Simulation summary

wurtzite AlN [P63mc], B on Al's site next to S on N's site, charge 0, spin 1/2, about Cs symmetry, nucleus: Al with 4 N at 1.87 to 1.93 Å, 3.09 Å from the atom with the most spin, mean of 2 alike
functional: HSE06
remark: this charge is never the stable one; the isotropic part lacks core polarization
²⁷Al isotropic hyperfine coupling constant: 16.3 MHz
²⁷Al anisotropic hyperfine constant b (A∥ = a + 2b): 1.25 MHz

α-Al2O3 [R-3c, no. 167], carbon atom occupying an aluminum lattice site complexed with a lanthanum atom occupying an aluminum lattice site, charge +2, spin 1/2, about C1 symmetry, nucleus: Al with 6 O at 1.84 to 1.97 Å, 3.75 Å from the atom with the most spin
functional: PBEsol on HSE06 geometries
remark: the isotropic part lacks core polarization
²⁷Al isotropic hyperfine coupling constant: 13.6 MHz
²⁷Al anisotropic hyperfine constant b (A∥ = a + 2b): 4.35 MHz